With r2SCAN with a full core hole, we obtain for an O atom (neighbours Ga at 1.80 Å (which has 4 O), Ga at 1.84 Å (4 O), Zn at 2.03 Å (4 O)) in amorphous InGaZnO4 of low density (4.75 g/cm³) (defect-free, quenched sample 6, 1 eV broadening, energy scale calibrated to ZnO's measured peak) (remark: such values missed their lab check; a learned potential made the glass) an oxygen K-edge photoabsorption onset (defined by σ reaching 0.25 Mb) of 532.19 eV, an O K-edge XAS centroid (528–548 eV) of 538.66 eV and a photon energy at the only peak of the oxygen K-edge X-ray absorption spectrum of 536.5 eV. Calculations on an O atom (neighbours Ga at 1.86 Å (which has 4 O), Ga at 1.92 Å (3 O), Ga at 1.98 Å (5 O); 2.4 Å from the defect) at an O vacancy (charge 0; the missing O was bonded to 1 In and 2 Ga; nearest metals In at 1.4 Å, Ga at 1.5 Å, Ga at 2.5 Å, In at 3.4 Å and Ga at 3.6 Å) in non-crystalline In-Ga oxide of metal composition In:Ga = 1:5 (1 eV line broadening, absolute energy scale set by the measured peak of ZnO) with LAK with a full core hole on r2SCAN geometries (remark: such values missed their lab check; a learned potential made the glass) yield an oxygen K-edge photoabsorption onset (defined by σ reaching 0.25 Mb) of 532.32 eV, an O K-edge XAS centroid (528–548 eV) of 538.78 eV, an energy of the 1st of 3 peaks in the oxygen K-edge X-ray absorption spectrum of 533.7 eV, a position of the 2nd of 3 oxygen K-edge absorption peaks of 535.3 eV and an O K-edge absorption peak energy (3rd of 3 peaks) of 541.4 eV. Calculations on an O atom (neighbours Ga at 1.83 Å (which has 4 O), Ga at 1.89 Å (5 O), Ga at 1.98 Å (5 O)) in non-crystalline Ga-Zn oxide of metal composition Ga:Zn = 5:1 (defect-free melt-quenched model 1, after rearrangement to a lower-energy configuration, 1 eV broadening, energies calibrated against the measured peak of ZnO) with r2SCAN with half a core hole (remark: such values missed their lab check; a learned potential made the glass) yield an oxygen K-edge photoabsorption onset (defined by σ reaching 0.25 Mb) of 533.18 eV, an O K-edge XAS centroid (528–548 eV) of 539.43 eV, an energy of the 1st of 2 peaks in the oxygen K-edge X-ray absorption spectrum of 537.0 eV and a position of the 2nd of 2 oxygen K-edge absorption peaks of 540.9 eV. With r2SCAN with a full core hole, we obtain for an O atom (neighbours Ga at 1.84 Å (which has 4 O), In at 2.05 Å (5 O), Zn at 2.06 Å (5 O)) in amorphous In-Ga-Zn oxide (In:Ga:Zn = 1:4:1) (defect-free, quenched sample 6, rearranged to a lower form, 1 eV broadening, energy scale calibrated to ZnO's measured peak) (remark: such values missed their lab check; a learned potential made the glass) an oxygen K-edge photoabsorption onset (defined by σ reaching 0.25 Mb) of 531.62 eV, an O K-edge XAS centroid (528–548 eV) of 538.73 eV, an energy of the 1st of 3 peaks in the oxygen K-edge X-ray absorption spectrum of 534.7 eV, a position of the 2nd of 3 oxygen K-edge absorption peaks of 539.8 eV and an O K-edge absorption peak energy (3rd of 3 peaks) of 545.6 eV. With r2SCAN with a full core hole, we obtain for an O atom (neighbours Zn at 1.93 Å (which has 4 O), Zn at 2.01 Å (5 O), Zn at 2.04 Å (4 O), Zn at 2.08 Å (4 O)) in non-crystalline Ga-Zn oxide of metal composition Ga:Zn = 1:5 (defect-free, melt-quenched sample 4, broadened by 1 eV, energy scale aligned to the experimental peak of ZnO) (remark: such values missed their lab check; a learned potential made the glass) an oxygen K-edge photoabsorption onset (defined by σ reaching 0.25 Mb) of 531.51 eV, an O K-edge XAS centroid (528–548 eV) of 538.81 eV, an energy of the 1st of 2 peaks in the oxygen K-edge X-ray absorption spectrum of 534.0 eV and a position of the 2nd of 2 oxygen K-edge absorption peaks of 540.6 eV. Calculations on an O atom (neighbours Zn at 1.93 Å (which has 4 O), Zn at 1.94 Å (4 O), Zn at 2.01 Å (5 O), Zn at 2.18 Å (5 O)) in non-crystalline In-Zn oxide of metal composition In:Zn = 1:5 (defect-free, melt-quenched sample 2, broadened by 1 eV, energy scale aligned to the experimental peak of ZnO) with LAK with a full core hole on r2SCAN geometries (remark: such values missed their lab check; a learned potential made the glass) yield an oxygen K-edge photoabsorption onset (defined by σ reaching 0.25 Mb) of 531.81 eV, an O K-edge XAS centroid (528–548 eV) of 538.41 eV, an energy of the 1st of 3 peaks in the oxygen K-edge X-ray absorption spectrum of 533.9 eV, a position of the 2nd of 3 oxygen K-edge absorption peaks of 536.1 eV and an O K-edge absorption peak energy (3rd of 3 peaks) of 543.3 eV. Calculations on an O atom (neighbours Ga at 1.84 Å (which has 4 O), Ga at 1.91 Å (4 O), Ga at 2.01 Å (3 O); 2.95 Å from the defect) at an O vacancy (charge 0; the missing O was bonded to 3 Ga; nearest metals Ga at 1.4 Å, Ga at 1.5 Å, Ga at 2.3 Å, Ga at 3.3 Å and Ga at 3.3 Å) in amorphous Ga2O3 (1 eV broadening, energy scale calibrated to ZnO's measured peak) with r2SCAN with half a core hole (remark: such values missed their lab check; a learned potential made the glass) yield an oxygen K-edge photoabsorption onset (defined by σ reaching 0.25 Mb) of 532.83 eV, an O K-edge XAS centroid (528–548 eV) of 538.85 eV, an energy of the 1st of 3 peaks in the oxygen K-edge X-ray absorption spectrum of 536.0 eV, a position of the 2nd of 3 oxygen K-edge absorption peaks of 538.1 eV and an O K-edge absorption peak energy (3rd of 3 peaks) of 540.4 eV. Calculations on an O atom (neighbours In at 2.10 Å (which has 6 O), In at 2.19 Å (5 O), In at 2.21 Å (5 O), In at 2.27 Å (6 O)) in non-crystalline In-Zn oxide of metal composition In:Zn = 5:1 (defect-free, melt-quenched sample 7, broadened by 1 eV, energy scale aligned to the experimental peak of ZnO) with r2SCAN with half a core hole (remark: such values missed their lab check; a learned potential made the glass) yield an oxygen K-edge photoabsorption onset (defined by σ reaching 0.25 Mb) of 531.23 eV, an O K-edge XAS centroid (528–548 eV) of 538.69 eV, an energy of the 1st of 4 peaks in the oxygen K-edge X-ray absorption spectrum of 533.1 eV, a position of the 2nd of 4 oxygen K-edge absorption peaks of 535.6 eV, an O K-edge absorption peak energy (3rd of 4 peaks) of 539.9 eV and a position of the 4th of 4 absorption peaks at the O K edge of 543.2 eV. Calculations on an O atom (neighbours Ga at 1.81 Å (which has 4 O), Zn at 1.91 Å (4 O), Zn at 1.91 Å (4 O)) in non-crystalline Ga-Zn oxide of metal composition Ga:Zn = 1:1 (defect-free, melt-quenched sample 6, broadened by 1 eV, energy scale aligned to the experimental peak of ZnO) with LAK with a full core hole on r2SCAN geometries (remark: such values missed their lab check; a learned potential made the glass) yield an oxygen K-edge photoabsorption onset (defined by σ reaching 0.25 Mb) of 532.01 eV, an O K-edge XAS centroid (528–548 eV) of 538.69 eV, an energy of the 1st of 4 peaks in the oxygen K-edge X-ray absorption spectrum of 533.6 eV, a position of the 2nd of 4 oxygen K-edge absorption peaks of 536.8 eV, an O K-edge absorption peak energy (3rd of 4 peaks) of 538.7 eV and a position of the 4th of 4 absorption peaks at the O K edge of 544.8 eV. Calculations on an O atom (neighbours Ga at 1.85 Å (which has 4 O), Ga at 1.90 Å (4 O), Zn at 1.94 Å (4 O); 2.88 Å from the defect) at an O vacancy (charge +2; the missing O was bonded to 1 Ga and 3 Zn; nearest metals Zn at 2.1 Å, Ga at 2.3 Å, Zn at 2.5 Å, Zn at 2.7 Å and Zn at 2.9 Å) in non-crystalline Ga-Zn oxide of metal composition Ga:Zn = 1:2 (1 eV line broadening, absolute energy scale set by the measured peak of ZnO) with r2SCAN with half a core hole (remark: such values missed their lab check; a learned potential made the glass; includes a lasting rearrangement of the glass) yield an oxygen K-edge photoabsorption onset (defined by σ reaching 0.25 Mb) of 532.75 eV, an O K-edge XAS centroid (528–548 eV) of 539.09 eV and a photon energy at the only peak of the oxygen K-edge X-ray absorption spectrum of 535.1 eV. With LAK with a full core hole on r2SCAN geometries, we obtain for an O atom (neighbours In at 2.17 Å (which has 5 O), In at 2.18 Å (4 O), In at 2.26 Å (6 O), In at 2.30 Å (6 O); 3.77 Å from the defect) at an O vacancy (charge 0; the missing O was bonded to 2 In and 1 Zn; nearest metals In at 1.5 Å, In at 1.9 Å, Zn at 2.1 Å, Zn at 3.6 Å and In at 3.6 Å) in non-crystalline In-Zn oxide of metal composition In:Zn = 2:1 (1 eV line broadening, absolute energy scale set by the measured peak of ZnO) (remark: such values missed their lab check; a learned potential made the glass; includes a lasting rearrangement of the glass) an oxygen K-edge photoabsorption onset (defined by σ reaching 0.25 Mb) of 531.44 eV, an O K-edge XAS centroid (528–548 eV) of 537.95 eV, an energy of the 1st of 2 peaks in the oxygen K-edge X-ray absorption spectrum of 533.3 eV and a position of the 2nd of 2 oxygen K-edge absorption peaks of 538.8 eV. With LAK with a full core hole on r2SCAN geometries, we obtain for an O atom (neighbours Ga at 1.87 Å (which has 4 O), In at 2.00 Å (4 O), In at 2.25 Å (5 O); 2.16 Å from the defect) at an O vacancy (charge +2; the missing O was bonded to 3 In and 1 Ga; nearest metals In at 2.3 Å, Ga at 2.4 Å, In at 2.6 Å, In at 2.8 Å and In at 3.8 Å) in amorphous In-Ga oxide (In:Ga = 1:1) (1 eV broadening, energy scale calibrated to ZnO's measured peak) (remark: such values missed their lab check; a learned potential made the glass) an oxygen K-edge photoabsorption onset (defined by σ reaching 0.25 Mb) of 530.40 eV, an O K-edge XAS centroid (528–548 eV) of 538.18 eV, an energy of the 1st of 5 peaks in the oxygen K-edge X-ray absorption spectrum of 530.7 eV, a position of the 2nd of 5 oxygen K-edge absorption peaks of 533.0 eV, an O K-edge absorption peak energy (3rd of 5 peaks) of 534.9 eV and a position of the 4th of 5 absorption peaks at the O K edge of 539.5 eV. Calculations on an O atom (neighbours Ga at 1.91 Å (which has 4 O), Zn at 2.02 Å (4 O), Zn at 2.15 Å (4 O), In at 2.18 Å (5 O); 2.38 Å from the defect) at an O vacancy (charge +2; the missing O was bonded to 1 In, 1 Ga and 2 Zn; nearest metals Ga at 2.1 Å, Zn at 2.4 Å, In at 2.6 Å, Zn at 2.8 Å and In at 3.1 Å) in amorphous InGaZnO_x (In/Ga/Zn molar ratio 2/1/2) (1 eV line broadening, absolute energy scale set by the measured peak of ZnO) with LAK with a full core hole on r2SCAN geometries (remark: such values missed their lab check; a learned potential made the glass; includes a lasting rearrangement of the glass) yield an oxygen K-edge photoabsorption onset (defined by σ reaching 0.25 Mb) of 532.03 eV, an O K-edge XAS centroid (528–548 eV) of 538.48 eV, an energy of the 1st of 4 peaks in the oxygen K-edge X-ray absorption spectrum of 533.2 eV, a position of the 2nd of 4 oxygen K-edge absorption peaks of 540.7 eV, an O K-edge absorption peak energy (3rd of 4 peaks) of 543.9 eV and a position of the 4th of 4 absorption peaks at the O K edge of 546.7 eV. Calculations on an O atom (neighbours In at 2.08 Å (which has 5 O), In at 2.20 Å (6 O), In at 2.29 Å (5 O), In at 2.45 Å (6 O); 2.32 Å from the defect) at an O vacancy (charge +2; the missing O was bonded to 4 In; nearest metals In at 2.5 Å, In at 2.5 Å, In at 2.5 Å, In at 2.7 Å and In at 3.5 Å) in In2O3 in the amorphous state (1 eV line broadening, absolute energy scale set by the measured peak of ZnO) with LAK with a full core hole on r2SCAN geometries (remark: such values missed their lab check; a learned potential made the glass) yield an oxygen K-edge photoabsorption onset (defined by σ reaching 0.25 Mb) of 530.54 eV, an O K-edge XAS centroid (528–548 eV) of 537.99 eV, an energy of the 1st of 4 peaks in the oxygen K-edge X-ray absorption spectrum of 531.9 eV, a position of the 2nd of 4 oxygen K-edge absorption peaks of 533.3 eV, an O K-edge absorption peak energy (3rd of 4 peaks) of 538.1 eV and a position of the 4th of 4 absorption peaks at the O K edge of 545.5 eV. With r2SCAN with half a core hole, we obtain for an O atom (neighbours Ga at 1.91 Å (which has 5 O), In at 2.06 Å (6 O), In at 2.18 Å (6 O), In at 2.32 Å (6 O); 2.36 Å from the defect) at an O vacancy (charge +2; the missing O was bonded to 3 In and 1 Zn; nearest metals In at 2.3 Å, In at 2.3 Å, Zn at 2.5 Å, In at 2.5 Å and Ga at 3.4 Å) in amorphous In-Ga-Zn oxide (In:Ga:Zn = 3:2:1) (1 eV broadening, energy scale calibrated to ZnO's measured peak) (remark: such values missed their lab check; a learned potential made the glass; includes a lasting rearrangement of the glass) an oxygen K-edge photoabsorption onset (defined by σ reaching 0.25 Mb) of 532.11 eV, an O K-edge XAS centroid (528–548 eV) of 539.08 eV, an energy of the 1st of 4 peaks in the oxygen K-edge X-ray absorption spectrum of 534.1 eV, a position of the 2nd of 4 oxygen K-edge absorption peaks of 539.2 eV, an O K-edge absorption peak energy (3rd of 4 peaks) of 542.9 eV and a position of the 4th of 4 absorption peaks at the O K edge of 546.0 eV. Calculations on an O atom (of a hydroxyl; neighbours Ga at 1.89 Å (which has 5 O), Zn at 1.95 Å (4 O); H at 0.968 Å; 0.97 Å from the defect) at interstitial H (charge +1; as a hydroxyl; nearest metals Zn at 2.4 Å, Ga at 2.4 Å, Ga at 2.6 Å, Zn at 2.6 Å and Ga at 2.8 Å) in non-crystalline Ga-Zn oxide of metal composition Ga:Zn = 2:1 (1 eV line broadening, absolute energy scale set by the measured peak of ZnO) with r2SCAN with a full core hole (remark: such values missed their lab check; a learned potential made the glass; includes a lasting rearrangement of the glass) yield an oxygen K-edge photoabsorption onset (defined by σ reaching 0.25 Mb) of 534.08 eV, an O K-edge XAS centroid (528–548 eV) of 539.58 eV, an energy of the 1st of 2 peaks in the oxygen K-edge X-ray absorption spectrum of 537.1 eV and a position of the 2nd of 2 oxygen K-edge absorption peaks of 542.9 eV. Calculations on an O atom (neighbours In at 2.03 Å (which has 4 O), In at 2.23 Å (5 O), In at 2.30 Å (6 O), In at 2.32 Å (6 O)) in non-crystalline In-Zn oxide of metal composition In:Zn = 1:1 (defect-free, melt-quenched sample 6, broadened by 1 eV, energy scale aligned to the experimental peak of ZnO) with LAK with a full core hole on r2SCAN geometries (remark: such values missed their lab check; a learned potential made the glass) yield an oxygen K-edge photoabsorption onset (defined by σ reaching 0.25 Mb) of 530.31 eV, an O K-edge XAS centroid (528–548 eV) of 538.29 eV, an energy of the 1st of 4 peaks in the oxygen K-edge X-ray absorption spectrum of 534.4 eV, a position of the 2nd of 4 oxygen K-edge absorption peaks of 537.3 eV, an O K-edge absorption peak energy (3rd of 4 peaks) of 540.4 eV and a position of the 4th of 4 absorption peaks at the O K edge of 544.3 eV. With LAK with a full core hole on r2SCAN geometries, we obtain for an O atom (neighbours In at 2.08 Å (which has 5 O), In at 2.10 Å (4 O), In at 2.27 Å (4 O), In at 2.30 Å (5 O); 2.69 Å from the defect) at an O vacancy (charge 0; the missing O was bonded to 3 In and 1 Zn; nearest metals Zn at 1.5 Å, In at 2.1 Å, In at 2.1 Å, In at 2.6 Å and In at 3.5 Å) in amorphous In-Ga-Zn oxide (In:Ga:Zn = 2:1:1) (1 eV broadening, energy scale calibrated to ZnO's measured peak) (remark: such values missed their lab check; a learned potential made the glass; it may ionize in a larger cell) an oxygen K-edge photoabsorption onset (defined by σ reaching 0.25 Mb) of 531.39 eV, an O K-edge XAS centroid (528–548 eV) of 538.34 eV, an energy of the 1st of 5 peaks in the oxygen K-edge X-ray absorption spectrum of 532.6 eV, a position of the 2nd of 5 oxygen K-edge absorption peaks of 537.8 eV, an O K-edge absorption peak energy (3rd of 5 peaks) of 541.4 eV and a position of the 4th of 5 absorption peaks at the O K edge of 543.6 eV. Calculations on an O atom (neighbours Ga at 1.90 Å (which has 4 O), In at 2.15 Å (5 O), In at 2.17 Å (5 O)) in amorphous InGaZnO_x (In/Ga/Zn molar ratio 10/1/1) (defect-free, melt-quenched sample 7, broadened by 1 eV, energy scale aligned to the experimental peak of ZnO) with r2SCAN with a full core hole (remark: such values missed their lab check; a learned potential made the glass) yield an oxygen K-edge photoabsorption onset (defined by σ reaching 0.25 Mb) of 531.48 eV, an O K-edge XAS centroid (528–548 eV) of 538.28 eV, an energy of the 1st of 3 peaks in the oxygen K-edge X-ray absorption spectrum of 533.2 eV, a position of the 2nd of 3 oxygen K-edge absorption peaks of 537.2 eV and an O K-edge absorption peak energy (3rd of 3 peaks) of 546.2 eV.